Computed values

Calculations on Cs2SnBrCl3I2 (Fmm2, #42) with r²SCAN+D3(BJ)-ATM+SOC yield a mixing energy relative to Cs2SnBr4I2 and Cs2SnCl4I2 in the I4/mmm structure of 2.652 meV/atom.